Computed values

| Formula | Case | Functional | Remark | C_Q(¹¹⁵In) [MHz] | Electric-field-gradient (EFG) asymmetry η |
|---|---|---|---|---|---|
| underdense amorphous InGaZnO₄ of density 5.53 g/cm³ | In atom (bonded to 5 O at 2.07 to 2.24 Å), quenched sample no. 7, free of defects | r2SCAN | such values missed their lab check, which had only other elements; a learned potential made the glass | 289 | 0.77 |